Simulation summary

[LAK on r2SCAN geometries] amorphous In-Ga-Zn oxide (In:Ga:Zn = 2:3:1), O atom (bonded to 2 In and 1 Ga; 3.00 Å from the defect) at interstitial H (charge +1; as a hydroxyl; nearest metals Ga at 2.5 Å, In at 2.6 Å, In at 2.6 Å, In at 2.8 Å and Zn at 3.2 Å) (remark: such values missed their lab check; a learned potential made the glass; includes a lasting rearrangement of the glass): C_Q(¹⁷O) = 4.27 MHz